First-principles data

Calculations on an O atom (bonded to Ru) of intact adsorbed RuO4 on hexagonal La₂O₃ with a bare (0001) surface (at a coverage of 0.83/nm²) with r2SCAN+rVV10 yield an O–Ru bond length of 1.70 Å and a vertical offset Δz from the highest non-H atom of the pre-adsorption surface of 3.9 Å.